DFT results

We ran PBE+D3(BJ) on a gold-for-copper substitution (Au_Cu) in AlCu in P6₃/mmc (25% Au) and found that its density of states within about 0.4 eV of the Fermi level is 0.256 states/eV per atom.
We ran LDA on InGa₂Sn₃ in I4̄m2 and found that its density of states within about 0.4 eV of the Fermi level is 0.524 states/eV per atom and its highest zone-centre vibration of the computed cell is 165.5 cm⁻¹.
We ran LAK on Ge₃C in P4̄m2 and found that its density of states within about 0.4 eV of the Fermi level is 0.031 states/eV per atom.
We ran PBE on a neutral tungsten vacancy (V_W) in hexagonal tungsten monocarbide in P6̄m2 (under +0.5% of biaxial strain in the (0001) plane, 36-atom cell) and found that its density of states within about 0.4 eV of the Fermi level is 0.263 states/eV per atom.
When an antimony-for-arsenic substitution (Sb_As) in NaCl-type tin monoarsenide (3.7% Sb) is calculated with PBE (remark: doubtful), the density of states within about 0.4 eV of the Fermi level is 0.470 states/eV per atom.
When a tin-for-hafnium substitution (Sn_Hf) (site 2 of 2) in Hf₃Zr₂N₅ in C2/m (1 in 9) is calculated with optB88-vdW, the density of states within about 0.4 eV of the Fermi level is 0.296 states/eV per atom.
When HfTi3Si8 in C222 is calculated with PBEsol, the density of states within about 0.4 eV of the Fermi level is 0.331 states/eV per atom.
When a chlorine-for-carbon substitution (Cl_C) in Nb₅C₂N₃ in P6̄m2 (1 in 8) is calculated with r2SCAN, the density of states within about 0.4 eV of the Fermi level is 0.328 states/eV per atom.
When Ru11Pt in Pmm2 is calculated with PBEsol, the density of states within about 0.4 eV of the Fermi level is 0.903 states/eV per atom.
We ran optB88-vdW on a chlorine-for-selenium substitution (Cl_Se) (next to 2 Ti and 1 Zr) in ZrTiSe₂Te₂ in Pm (1 in 8) and found that its density of states within about 0.4 eV of the Fermi level is 0.402 states/eV per atom.
We ran LDA on a lithium-for-copper substitution (Li_Cu) in theta-CuGa₂ in P4/mmm (1 in 8) and found that its density of states within about 0.4 eV of the Fermi level is 0.248 states/eV per atom.
When 1T-platinum ditelluride is calculated with PBE+D3(BJ) (remark: doubtful), the density of states within about 0.4 eV of the Fermi level is 0.381 states/eV per atom.
We ran PBEsol on a neutral niobium vacancy (V_Nb) in TaNb₂N₃ in P6̄m2 (under +1.5% of biaxial strain in the (0001) plane, 24-atom cell) and found that its density of states within about 0.4 eV of the Fermi level is 0.298 states/eV per atom.
When a mercury-for-gold substitution (Hg_Au) (next to 1 Au, 4 Cu and 5 In) in Au₃CuIn₂ in P4mm (1 in 12) is calculated with r2SCAN, the density of states within about 0.4 eV of the Fermi level is 0.286 states/eV per atom.
When Sn substituting for Ta in TaNbC2 in P3m1 (1 in 9) is calculated with LAK, the density of states within about 0.4 eV of the Fermi level is 0.560 states/eV per atom.
When a neutral molybdenum antisite on the tellurium site (Mo_Te) (next to 3 Re) in MoRe₃S₄Te₄ in R3m (24-atom cell) is calculated with r2SCAN, the density of states within about 0.4 eV of the Fermi level is 0.258 states/eV per atom.
When a freestanding sheet of Hf₃ZrSn₄Se₁₆ is calculated with PBEsol, the density of states within about 0.4 eV of the Fermi level is 0.217 states/eV per atom and the energy of mixing from HfSnSe4 and ZrSnSe4 as such sheets is -0.007 meV/atom.
We ran r2SCAN on a neutral magnesium antisite on the aluminum site (Mg_Al) (site 2 of 2) in MgAl₃B₈ in Pmmm (48-atom cell) and found that its density of states within about 0.4 eV of the Fermi level is 0.079 states/eV per atom.
We ran PW91 on a tantalum-for-titanium substitution (Ta_Ti) in FeB-type titanium monosilicide in Pnma (25% Ta) and found that its density of states within about 0.4 eV of the Fermi level is 0.456 states/eV per atom.
We ran PBE+D3(BJ) on neutral copper in an interstitial position (Cuᵢ) in 1T-titanium(IV) selenide (under -3.6% of biaxial strain in the (0001) plane, 27-atom cell) and found that its density of states within about 0.4 eV of the Fermi level is 0.379 states/eV per atom.
We ran PBEsol on Ni2PtPd3Si3 in Amm2 and found that its density of states within about 0.4 eV of the Fermi level is 0.258 states/eV per atom and its energy of mixing from PtPdSi and NiPdSi in the Amm2 structure is 24.66 meV/atom.
When ZrSc5VTe2 in Amm2 is calculated with PBE, the density of states within about 0.4 eV of the Fermi level is 0.777 states/eV per atom.
We ran PBE on Ta3NbC4 in P4/mmm and found that its density of states within about 0.4 eV of the Fermi level is 0.331 states/eV per atom.
When a neutral silicon vacancy (V_Si) (site 1 of 4) in W₃MoSi₈ in P2/m (24-atom cell) is calculated with PBE, the density of states within about 0.4 eV of the Fermi level is 0.355 states/eV per atom.